First-principles data

Within ωB97M-V//r2SCAN+rVV10, the reaction O-H* + Ta(NtBu)(NEt2)3 → O-Ta(NtBu)(NEt2)2* + HNEt2 (first ligand exchange) on α-Al₂O₃(0001), hydroxylated, 15.3 bridging OH groups/nm² (periodic surface cell, 1.37 nm²) (remark: not checked against measurements; includes a rearrangement after desorption) is found to have a desorption energy of the gaseous product of -0.60 eV.
The etch step (*N)2(*NH)Si(OH) + H2O(g) + NH3(g) → (*N)(*NH)Si(OH)2 + *NH + NH3(g) (H2O breaking the Si-N back bond (to *N), with NH3 as the proton's relay) on β-Si₃N₄(0001) with a mixed termination of 6.0 NH₂ nm⁻² and 6.0 NH nm⁻² (supercell cross-section 1.50 nm²) was studied in HSE06-D3(BJ)//r2SCAN+rVV10 with a ωB97M-V cluster correction (remark: not checked against measurements; a better way to the gas may need less), where its desorption energy of the gaseous product equals 0.31 eV.
Within RPBE//r2SCAN+rVV10, the etch step *Ta + *OH + HF(g) → *Ta-F + H2O(g) (HF turning OH into H2O) on Ta₂O₅ (amorphous, OH surface density 4.7/nm²) (site Ta initially bonded to O at 1.90, 1.90, 1.90, 2.04, 2.09 and 2.10 Å, 1.27 nm² cell) (remark: not checked against measurements; a better way to the gas may need less; one patch of a glass that a learned potential made; the surface is metastable, as it has a lower form) is found to have a desorption energy of the gaseous product of 0.56 eV.
Within rev-vdW-DF2//r2SCAN+rVV10, the etch step (*Si)3SiH + Br(g) → (*Si)3Si• + HBr(g) (Br• taking H) on Si(111) surface with each topmost Si atom bonded to one H atom (supercell cross-section 1.15 nm²) (remark: not checked against measurements; the product is barely a minimum) is found to have a desorption energy of the gaseous product of 0.36 eV.
Within ωB97M-V//r2SCAN+rVV10, the etch step (*O)2Si(OH)2 + HF(g) + HF(g) → (*O)SiF(OH)2 + *OH + HF(g) (HF breaking the Si-O back bond, with a second HF as the proton's relay) on amorphous SiO₂ slab with an areal density of 4.1 OH per nm² (starting geometry around one Si atom: Si-O bonds of 1.60, 1.63, 1.64 and 1.64 Å, in a cell of 1.45 nm²) (remark: not checked against measurements; a better way to the gas may need less; one patch of a glass that a learned potential made; one site of one small amorphous model; the surface is metastable, as it has a lower form) is found to have a desorption energy of the gaseous product of 0.27 eV.
Within HSE06-D3(BJ)//r2SCAN+rVV10, the reaction C(CH3)3* → H* + CH2C(CH3)2(g) (β-hydride elimination; the group's β H atom goes to a surface Ga atom that is two bonds from its site) at the two atoms of one dimer (Ga-C(CH3)3 and bare As) on otherwise clean GaAs(001)-c(4×4)α (the dimer is the middle one of its block, 1.28 nm² cell) (remark: not checked against measurements) is found to have a desorption energy of the gaseous product of 1.12 eV.
The etch step (*C)3Si• + Cl2(g) → (*C)3SiCl + Cl(g) (the dangling bond taking Cl from Cl2) on (0001)-oriented 4H-SiC in which every outermost silicon atom carries one hydrogen atom (supercell cross-section 0.98 nm²) was studied in rev-vdW-DF2//r2SCAN+rVV10 (remark: not checked against measurements; on the hexagonally stacked one of this polytype's two terraces), where its desorption energy of the gaseous product equals 0.39 eV.
Within rev-vdW-DF2//r2SCAN+rVV10, the etch step *Ti + *OH + HCl(g) → *Ti-Cl + H2O(g) (HCl turning OH into H2O) on hydroxylated anatase TiO₂(001), with 4.7 terminal OH per nm² (1.28 nm^2 surface supercell) (remark: not checked against measurements; a better way to the gas may need less) is found to have a desorption energy of the gaseous product of 1.49 eV.
The reaction O-H* + Zr(NMe2)4 → O-Zr(NMe2)3* + HNMe2 (first ligand exchange) on hydroxylated hexagonal La₂O₃(0001) surface with 10.0 OH/nm² (periodic surface cell, 1.20 nm²) was studied in rev-vdW-DF2//r2SCAN+rVV10 (remark: not checked against measurements; includes a rearrangement after desorption), where its desorption energy of the gaseous product equals -0.26 eV.
The etch step *TiI2 + *I → TiI3(g) (the Ti is an adatom, and takes I from the terrace) on (0001) surface of titanium carrying 3.4 I per nm² on the terrace (1.19 nm^2 surface supercell) was studied in rev-vdW-DF2//r2SCAN+rVV10 (remark: not checked against measurements; its electronic state is in doubt; r2SCAN+rVV10's magnetism here may be an artefact; the open-shell product is less sure; the product is barely a minimum), where its desorption energy of the gaseous product equals 5.49 eV.
Within r2SCAN+rVV10, the etch step (*Ge)GeF3 + HCl(g) → *GeH + GeClF3(g) (HCl breaking the last Ge-Ge back bond; once the site has reacted with 2 F2) on F-terminated Ge(111) with one F per top-layer Ge atom (1.25 nm^2 surface supercell) (remark: not checked against measurements; a better way to the gas may need less; an adsorbed atom starts beneath the surface; other bonds change too) is found to have a desorption energy of the gaseous product of 0.60 eV.